Calculated properties

When the (110) face of Sn<sub>5</sub>As<sub>4</sub>P (I4/mmm, no. 139) (d<sub>slab</sub> = 11.3 Å) is calculated with BEEF-vdW, the electronic density of states near the Fermi level (within about 0.2 eV) is 0.405 states/eV per atom.
We ran LDA on Te-site P (site 2 of 4) in Hg<sub>3</sub>Cd<sub>5</sub>Se<sub>2</sub>Te<sub>6</sub> (Pmm2, no. 25) (on 1 of 12 sublattice sites) (remark: doubtful: it includes the strain energy of another functional's geometry) and found that its ΔE<sub>sub</sub> is 1.24 eV.
When NiPd<sub>2</sub>CoFe<sub>3</sub>Mn (C2/m, no. 12) is calculated with PBEsol, the density is 9.410 g cm⁻³, the mean nearest-neighbour (NN) spacing is 2.566 Å, the length of lattice vector a is 7.178 Å, the lattice parameter b is 7.338 Å, the unit-cell edge length c is 5.157 Å and the cell angle beta (conventional cell) is 134.1 degrees.
We ran PBEsol on ZnRh<sub>2</sub>Nb (I4/mmm, no. 139) and found that its bulk elastic modulus is 232 GPa.
We ran PET-MAD-S 1.6 (machine-learned potential) on RbSbTe<sub>2</sub> (R3m, no. 160) and found that its bulk elastic modulus is 25 GPa.
When a neutral Mg-on-Si antisite defect (3-fold site) in LaMgSi<sub>2</sub> (I4<sub>1</sub>/amd, no. 141) (32 atoms per supercell) is calculated with HSE06, the electronic density of states near the Fermi level (within about 0.4 eV) is 0.190 states/eV per atom.
We ran LDA on a neutral Si-on-Ru antisite defect in IrRuCaSi<sub>2</sub> (I-4m2, no. 119) (25 atoms per supercell) and found that its electronic density of states near the Fermi level (within about 0.4 eV) is 0.425 states/eV per atom.
When a neutral Ti-on-Nb antisite defect in NbTi<sub>5</sub>C<sub>3</sub>N<sub>3</sub> (P3m1, no. 156) (48 atoms per supercell) is calculated with PBEsol, the electronic density of states near the Fermi level (within about 0.4 eV) is 0.333 states/eV per atom.